DFT results

Crystal, Space group, System, Theory, Remark, Result
gas-phase ligand exchange MoO2(acac)2 + Si2H6 → MoH(O)2(acac) + CH3C(O)CHC(CH3)OSiH2SiH3, -, acac: acetylacetonate, ωB97X-D3(BJ), -, activation entropy at 298 K and 1 bar relative to the separated reactants on the singlet surface -175.8 J/(mol K); zero-point energy correction to the activation enthalpy from separated reactants (singlet pathway) 6.1 kJ/mol
isolated system of one neutral lutetium atom and one neutral osmium atom, -, "lowest electronic state obtained, classical binary collision, repulsive part of the potential only, energy in the centre-of-mass frame", scalar-relativistic MP2, "not checked against measurements; less sure, as one determinant describes the pair poorly; far from CCSD(T), as second order isn't enough", elastic momentum-transfer cross section Qm at 100 eV 4.90 Å²; elastic momentum-transfer cross section Qm at 300 eV 3.40 Å²
the reaction RuH(PF3)3* → Ru(PF3)3* + H* on Ru(0001), -, -, RPBE//rev-vdW-DF2, -, activation barrier relative to the adsorbed reactant 0.19 eV
rutile germanium dioxide, -, Li interstitial (Li_{i}), HSE06, a lower state may be missing; this method missed its lab check, max. stable charge state q 1 e; lowest thermodynamically stable charge state 0.00 e
"zb-GaN:Zn,Zr with Zn on 8.33% and Zr on 8.33% of cation sites", -, "zero external stress, random alloy modelled by one Ga40Zn4Zr4N48 SQS", r2SCAN+rVV10, not checked against measurements, a lattice parameter 4.538 Å
"NH2/NH3-terminated AlN(0001), with NH2 on 3/4 and NH3 on 1/4 of the topmost Al atoms", -, "reaction N-H* + Mo(NtBu)2(NMe2)2 → N-Mo(NtBu)(NHtBu)(NMe2)2* (Mo(NtBu)2(NMe2)2 = bis(tert-butylimido)bis(dimethylamido)molybdenum), 1.00 nm² surface unit cell, gas-phase pressure of 10 Pa", transition-state theory on r2SCAN+rVV10, this method missed its lab check on sticking probabilities; a lower path may exist; crowded by its periodic images; the polar slab has an unscreened field; the saddle may be that of another motion; with estimated vibrations, log10 of the attempt frequency for reaction from the adsorbed state in s⁻¹ at 250 °C 8.9; log10(k/s⁻¹) from the adsorbed state at 250 °C -10.4
the gas-phase dissociative ionization e⁻ + WOCl4 → WCl4⁺ + O + 2 e⁻, -, -, B2GP-PLYP-D3(BJ)//ωB97X-D3(BJ), not checked against measurements, 0 K thermochemical threshold energy 14.37 eV
amorphous SiO2 with 4.1 OH per nm², -, "reaction O-H* + (O)2InMe* → (O)3In* + CH4 (later ligand exchange; following O-H* + InMe3 → O-InMe2* + CH4 and then O-H* + O-InMe2* → (O)2InMe* + CH4; the grafted In is bonded to two O of the surface), 1.45 nm² cell", r2SCAN+rVV10, this method missed its lab check on barriers; may be largely strain; one patch of a glass that a learned potential made, "Ea from the start of the path 1.37 eV; energetic span δE, max(Ej − Ei) with state j after state i, desorption included 1.37 eV"
polar o-phase (Pca21) ZrO2 (111) film with 5 layers of metal ions and vacuum on both sides, -, "bulk P ∥ c, 1×2 cell, 1 × [F⁻(ads) on the +P face, substitutional F_O on the −P face] per 92 Å² cell", r2SCAN+rVV10, not checked against measurements, "relative energy of the parent bulk polymorph, referenced to bulk monoclinic P21/c 34.8 meV per cation; vacuum-level shift on going from the negatively to the positively polarised face -0.53 eV; change in ionization potential relative to the bare film (from the bulk VBM, averaged over both surfaces) -0.02 eV"
CCHCHCHC(ads) → CHCHCHC(ads) + C(ads) on mixed-terminated (Al/Sc) Al3Sc(111), -, -, r2SCAN+rVV10//rev-vdW-DF2, the same calculation in rev-vdW-DF2 missed its lab check, activation barrier relative to the adsorbed reactant 1.24 eV
"Ge-doped W(110) (one substitutional dopant, site 2.2 Å below the surface)", -, -, rev-vdW-DF2, -, signed vertical distance of Ge above the clean slab's top atoms -2.18 Å; Ge displacement from the ideal lattice site 0.01 Å; nearest-neighbor Ge–W distance 2.72 Å; q_Bader(Ge) -0.28 e; greatest distance moved by a host atom 0.06 Å
an isolated pair of neutral Co and I atoms, -, "lowest electronic state found, classical scattering by the repulsive part of the potential, Co striking I at rest, by laboratory energy", scalar-relativistic r2SCAN, not checked against measurements, elastic stopping cross section at 146 eV 277 eV Å²; elastic stopping cross section at 439 eV 530 eV Å²; elastic stopping cross section at 1464 eV 964 eV Å²; elastic stopping cross section at 4393 eV 1530 eV Å²
an isolated pair of neutral Pd and Ag atoms, -, "lowest electronic state found, spin-unrestricted", scalar-relativistic r2SCAN, -, number of spin-up minus spin-down electrons with the atoms 1.5 Å apart 1; number of spin-up minus spin-down electrons with the atoms 1.6 Å apart 1; number of spin-up minus spin-down electrons with the atoms 1.8 Å apart 1; number of spin-up minus spin-down electrons with the atoms 2 Å apart 1; number of spin-up minus spin-down electrons with the atoms 2.2 Å apart 1; number of spin-up minus spin-down electrons with the atoms 2.4 Å apart 1
gas-phase dissociative ionization e⁻ + InMe(NMe3) → In(NMe3)⁺ + CH3 + 2 e⁻, -, -, PBE0-D3(BJ)//ωB97X-D3(BJ), not checked against measurements, 0 K thermochemical threshold energy 6.97 eV
"InGaZnO4 (amorphous, quench rate = 270 K/ps)", -, "O atom (bonded to 1 In, 2 Ga and 1 Zn; to 2 In and 1 Ga without the defect; 2.57 Å from the defect) at an O vacancy holding one H (charge -1; as H on metal; the missing O was bonded to 2 In and 1 Ga; nearest metals Zn at 1.5 Å, In at 1.9 Å, Zn at 2.1 Å, Zn at 2.6 Å and Ga at 3.0 Å)", r2SCAN, "not checked against measurements; a learned potential made the glass; metals trap two of the electrons, and in HSE06 such forms are almost never as stable as charge +1; includes a lasting rearrangement of the glass; without the cell's charged background, about 0.2 eV higher per unit of positive charge; with the core hole its sign may differ", "ΔEB(O 1s, initial state) with respect to the pristine-film O average 0.29 eV; initial-state ΔBE(O 1s) vs. the same atom without the defect -0.02 eV"
"amorphous mixed oxide of indium, gallium and zinc in the atomic proportions 5:1:6", -, "H atom (neighbours In at 1.84 Å (which has 5 O), Zn at 2.21 Å (4 O); nearest O at 2.63 and 2.67 Å) at interstitial H (charge -1; as H on metal; nearest metals In at 1.8 Å, Zn at 2.2 Å, Zn at 2.5 Å, Zn at 3.2 Å and In at 3.3 Å)", r2SCAN, "such values missed their lab check, which had only other elements; a learned potential made the glass; usually not the lowest form at this charge", ²H NMR quadrupolar coupling parameter C_Q 0.046 MHz; ηQ 0.16
Mg-substituted polar orthorhombic ZrO2 with Mg on 3.12% of cation sites and 1.56% of the O sites vacant to compensate it, -, "film orientation (001), biaxial strain +1%, one Zr31MgO63 SQS, switching path: uniform, polar ↔ spacer layer swap", HSE06 on r2SCAN+rVV10 geometries, -, computed energy band gap (at the transition state) 5.5 eV
the gas-phase dissociative ionization e⁻ + ZrCl3(Me-amd) → ZrCl3⁺ + Me-amd + 2 e⁻, -, "Me-amd: N,N'-dimethylacetamidinato", B2GP-PLYP-D3(BJ)//ωB97X-D3(BJ), not checked against measurements, 0 K thermochemical threshold energy 12.84 eV
Cu (copper), Fm-3m, "self-supporting film (orientation (100), thickness 0.72 nm), 4 atomic layers thick, top surface covered by an ordered chlorine overlayer at 7.8 atoms nm⁻²", PBEsol on rescaled r2SCAN geometries, this method missed its lab check on elements' work functions, WF (avg. of top and bottom faces) 4.91 eV
the reaction AlCpI* → AlI* + (Cp)* on Al/Co-terminated CoAl(110), -, -, RPBE//rev-vdW-DF2, may include the slab's own magnetism; the program warned about an electronic state, activation barrier relative to the adsorbed reactant 0.38 eV
Si (silicon), -, "B-C pair (B_{Si}–C_{i}), charge 0, spin 1/2, about C2v symmetry, nucleus: C with 1 B at 1.47 Å and 2 Si at 1.87 Å, part of the defect and with the most spin", PBEsol on HSE06 geometries, -, "isotropic ¹³C hyperfine coupling constant 35.3 MHz; dipolar part of the ¹³C hyperfine interaction, (A∥ − A_iso)/2 36.4 MHz; N↑ − N↓ in the atom's Voronoi cell 0.409 electrons"
"polar orthorhombic (Pca21) HfO2 with 6.25% Si on the cation sites, the dopants filling adjacent cation planes in turn, normal to the b axis", -, "at zero stress, Hf30Si2O64 supercell without domain walls, tensor axes: 1 long axis, 3 along P (P = 0 in fluorite)", PBEsol, not checked against measurements; linear only in small strains, e33 piezoelectric coefficient -1.73 C/m2; e31 piezoelectric coefficient -2.16 C/m2; e32 piezoelectric coefficient -1.52 C/m2; e15 piezoelectric coefficient -0.48 C/m2; e24 piezoelectric coefficient 0.66 C/m2
reaction of adsorbed W(CH3) with adsorbed H to give adsorbed W and adsorbed CH4 on the Si-terminated (112) surface of tetragonal WSi2, -, -, r2SCAN+rVV10//rev-vdW-DF2, "the same calculation in rev-vdW-DF2 missed its lab check; probably too high; only an estimate, as no saddle converged", E_act vs. separately adsorbed reactants 1.31 eV
isolated system of one neutral zinc atom and one neutral cesium atom, -, "lowest state identified, spin-unrestricted SCF", scalar-relativistic r2SCAN, -, expectation value of the S² operator with the atoms 0.3 Å apart 0.75; expectation value of the S² operator with the atoms 0.35 Å apart 0.75; expectation value of the S² operator with the atoms 0.4 Å apart 0.75; expectation value of the S² operator with the atoms 0.45 Å apart 8.76; expectation value of the S² operator with the atoms 0.5 Å apart 3.75; expectation value of the S² operator with the atoms 0.6 Å apart 3.76